First-principles data

We ran optB88-vdW on substitutional As on the Se site (As_Se) (site 7 of 7) in Nb2W2SSe7 in Pm (on 1 of 14 sublattice sites) and found that its average DOS within approximately ±0.4 eV of the Fermi level is 0.435 states/eV per atom.